DFT results

| Crystal | System | Theory | Remark | Result |
|---|---|---|---|---|
| initially bare W(110), after adsorbing 10.6 S per nm² | reaction S(g) → S(surface), 0.85 nm² cell | RPBE//r²SCAN+rVV10 | r2SCAN+rVV10 missed its lab check | avg. reaction energy, zero to current coverage -4.94 eV |
| Si-I | Te<sub>Si</sub> defect, neutral charge state | r²SCAN | rough, as its electronic state depends on the k-points; sensitive to a small gap between the defect's levels | on-site IFC of Te (softest axis) 7.8 eV/Å²; on-site IFC of Te (intermediate axis) 7.8 eV/Å²; maximum principal value of the onsite force-constant tensor Φ<sub>ii</sub> of the tellurium atom 8.9 eV/Å² |
| amorphous oxide of In and Ga in the atomic ratio 1:1 | In atom (bonded to 6 O; to 5 O without the defect; 3.83 Å from the defect) at an O vacancy (charge +2; the missing O was bonded to 3 In; nearest metals In at 2.7 Å, In at 2.7 Å, Ga at 2.8 Å, In at 2.9 Å and In at 3.2 Å) | HSE06 on r²SCAN geometries | such values missed their lab check, which had only other elements; a learned potential made the glass | ¹¹⁵In C_Q 211 MHz |
| exchange reaction HfCl<sub>4</sub>(g) + SiF<sub>4</sub>(g) → HfCl<sub>3</sub>F(g) + SiClF<sub>3</sub>(g) | - | ωB97X-D3(BJ) | - | ΔS‡ at 298 K and 1 bar, singlet, vs. separated reactants -152.2 J/(mol K); ΔZPE‡, singlet, vs. separated reactants 1.9 kJ mol⁻¹ |
| reaction ZrCp2Cl2* → ZrCpCl2* + (Cp)* on Al-terminated D023-ZrAl3(110) | - | optB88-vdW//rev-vdW-DF2 | the same calculation in rev-vdW-DF2 missed its lab check; DFT didn't follow the whole path | transition-state energy relative to the adsorbed reactant 1.17 eV; apparent activation barrier, referenced to the gas-phase reactant 0.07 eV |
| *MoO<sub>2</sub>I<sub>2</sub> → *MoOI<sub>2</sub> + *O on Mo(321) predosed with hydrogen to 10.8 atoms nm⁻² | supercell area of 1.11 nm² | r²SCAN+rVV10//rev-vdW-DF2 | the same calculation in rev-vdW-DF2 missed its lab check on clean surfaces' barriers; the layer rearranges into a higher form than its reference, and a lower one may exist; it may split as it lands | transition-state energy relative to the adsorbed reactant 0.65 eV |
| the aqueous equilibrium [GeCl(H2O)2]⁺ + Cl⁻ ⇌ [GeCl2(H2O)] + H2O | - | r²SCAN-D4/SMD//B3LYP-D4 with 12 explicit outer waters | the same calculation in ωB97M-V/SMD missed its lab check; the method's mean absolute error on like measurements is 2.9 log units | log K for binding at 25 °C -1.4 |
| SiH<sub>2</sub>Cl on Si-terminated tetragonal WSi<sub>2</sub>(112) with 16.9 preadsorbed F atoms per nm² | supercell area of 1.24 nm² | r²SCAN+rVV10//rev-vdW-DF2 | the same calculation in rev-vdW-DF2 missed its lab check on clean surfaces; the surface itself rearranges; the layer rearranges into a lower form than its reference; the layer has a lower arrangement that the search missed; may include a further rebuilding of the surface | formation energy relative to SiH<sub>4</sub>(g), HCl(g) and H<sub>2</sub>(g) -0.54 eV; E<sub>ads</sub> − E<sub>ads</sub>(clean surface), positive if weaker 1.26 eV |